NiFe (001) surface in Cccm, 6.2 Å thick film / DFT (PBE) / average nearest-neighbor distance 2.416 angstrom / film thickness (nucleus to nucleus) 4.831 angstrom / shortest interatomic distance 2.373 angstrom
brucite MgH₂O₂, two-dimensional structure, layer count 3 / PBE+D3(BJ) / cleavage energy 0.62 J/m^2
CdZnS₂ in P-4m2 / r2SCAN meta-GGA / lattice parameter along the a axis 3.956 angstrom / c-axis length 5.710 angstrom
rocksalt hafnium(IV) carbide (001) surface, 13.9 Å thick film / DFT (PBEsol) / near-Fermi-level density of states (DOS, window half-width ≈ 0.2 eV) 0.148 states/eV per atom